DFT results

Q: What does r2SCAN+rVV10 shifted to the HSE06 gap give for Rb3BiPu2Se6 in C2/m?
A: The refractive index at 589 nm (perpendicular to the ab plane) is 2.26, the refractive index at 589 nm (along a) is 2.46 and the refractive index at 589 nm (along b) is 2.49.